Computed values

According to DFT (PBEsol), neutral H in an interstitial position in monoclinic CaLaN4 (C2) (24-atom cell, from the pure elements) has a defect formation energy of 0.54 eV.
At the hybrid DFT (HSE06) level, Se on the Zn site in spinel zinc gallate (1 in 4) shows a lattice constant a of 8.434 Å, a mean distance from the doped site to its 4 nearest neighbours of 2.181 Å and a change in volume per atom of 3.555 %.
According to DFT (LDA), a neutral Ga vacancy (site 4 of 4) in Ga2AlP3 (Pm) (24-atom cell) (remark: doubtful) has a net spin moment of the cell of 0.097 μB and a largest spin moment on one atom of 0.016 μB.
At the PET-OMat-S (machine-learned potential) level, the trigonal MgAu2ZnAl (11-20) surface (P3m1) (8.9 Å film) shows a surface energy of 0.80 J/m2.
At the DFT (LDA) level, the neutral Hf vacancy in trigonal HfMoN (P3m1) (27-atom cell, from the pure elements) (remark: doubtful: it includes the strain energy of another functional's geometry) shows a defect formation energy of 4.49 eV.
At the bond-order (force field) level, Zn5Cd3Te8 (P1) shows a volume of 37.0 Å³/atom.
At the hybrid DFT (HSE06) level, Sn on the Si site in tetragonal dihafnium silicide (Hf2Si) (I4/mcm) (1 in 8) shows a substitution energy of 1.56 eV.
At the DFT (PBEsol) level, the tetragonal Hf4Fe (100) surface (I4/m) (11.5 Å film) shows a density of states within about 0.2 eV of the Fermi level of 1.062 states/eV per atom and a largest spin moment on one atom of 0.000 μB.
According to DFT (r2SCAN), Pt on the Au site (10-fold site) in tetragonal Au2Cu2Sn (I4mm) (1 in 10) has a substitution energy of -0.38 eV.
At the DFT (LDA) level, the (100) surface of Ba2ZnBi2 (Cmc21) (9.7 Å film) shows a calculated smallest direct gap of 0.417 eV.
At the MACE-MPA-0+D3(BJ) (machine-learned potential) level, the neutral Hg vacancy (site 2 of 2) in trigonal Hg2Zn4S5Se (P3m1) (36-atom cell, from the pure elements) shows a defect formation energy of 2.01 eV.
At the DFT (r2SCAN) level, Al on the Zn site in tetragonal ZnNi2Se4 (I41/amd) (1 in 4) shows a lattice constant a of 7.223 Å, a lattice constant c of 10.24 Å, a mean distance from the doped site to its 4 nearest neighbours of 2.412 Å and a change in volume per atom of 0.353 %.
At the DFT (r2SCAN) level, monoclinic Y3Co7Ni2 (C2/m) shows a density of states within about 0.4 eV of the Fermi level of 0.953 states/eV per atom, a spin polarisation near the Fermi level of -58.51 % and a largest spin moment on one atom of 1.690 μB.
At the DFT (r2SCAN) level, Ti on the Rh site in L12 TaRh3 (1 in 24) shows a density of states within about 0.4 eV of the Fermi level of 0.564 states/eV per atom.
At the DFT (PBEsol) level, the (001) surface of FePd3Au (C2/c) (9.0 Å film) shows a work function of 5.12 eV.
At the PET-OMAD-S (machine-learned potential) level, La8Ag2Al (C2/m) shows a volume of 29.5 Å³/atom.
According to hybrid DFT (HSE06), NaLi2WO3F3 (R3) (remark: doubtful: it includes the strain energy of another functional's geometry) has an energy of mixing from Na3WO3F3 and Li3WO3F3 in the R3 structure of -1.376 meV/atom.
At the DFT (r2SCAN) level, the (110) surface of TiMnIrGe (F-43m) (4.2 Å film) (remark: doubtful) shows a largest spin moment on one atom of 3.385 μB.
According to hybrid DFT (HSE06), the (100) surface of SrPdAuSi2 (I-4m2) (4.3 Å film) has a calculated band gap of 0.00 eV.
According to hybrid DFT (HSE06), P on the Se site (site 5 of 7) in monoclinic Y4ScSe7 (Cm) (1 in 21) has a density of states within about 0.4 eV of the Fermi level of 0.121 states/eV per atom.
According to hybrid DFT (HSE06), neutral As on the In site (next to 2 As and 2 P) in orthorhombic ordered In0.625Ga0.375P0.375As0.625 (Pmm2) (32-atom cell, from the pure elements) (remark: doubtful: it includes the strain energy of another functional's geometry) has a defect formation energy of 2.17 eV.
According to EAM (force field), the monoclinic Mg2PdAu8 (110) surface (C2/m) (7.8 Å film) has a surface energy of 1.01 J/m2.
At the DFT (PBEsol) level, the tetragonal V3Mo2Ru (110) surface (P4/mmm) (4.3 Å film) shows a surface energy of 3.00 J/m2.
According to r2SCAN+rVV10, ScZn2Ga2 (I4/mmm) has a density of states within about 0.2 eV of the Fermi level of 0.210 states/eV per atom.